Simulation summary

SCAN+rVV10 predicts that AuPt₂Ni₂Sc in Imm2 (remark: doubtful: the cell and its end members may not have kept one structure) has a formation energy referenced to the F4̄3m phases of ScNi₄Au and ScPt₄Au of -94.12 meV atom⁻¹.